Computed values

| crystal | space group | method | net moment [μB/atom] |
|---|---|---|---|
| NiFeHfO5 (nickel iron hafnium oxide) | Pca21, orthorhombic | r²SCAN+U+rVV10 | 0.16 |
| ZrRu2O7 (zirconium ruthenium oxide) | P21, monoclinic | r²SCAN+rVV10 | 0.00 |